Simulation summary

Within r2SCAN meta-GGA, B₈Ba₂₄IrO₂₄P₇ (P3̄m1) is found to have a volumetric mass density of 4.87 g/cm3, a decomposition energy (negative if stable) of 18 meV atom⁻¹ and a cohesive energy per atom of 5.53 eV atom⁻¹.

Bi₄Ni₆O₁₉ (I23) was studied in r2SCAN meta-GGA, where its volumetric mass density equals 8.00 g/cm3, its decomposition energy (negative if stable) equals 27 meV atom⁻¹, its cohesive energy per atom equals 4.12 eV atom⁻¹ and its N(EF) equals 0.36 per eV per atom.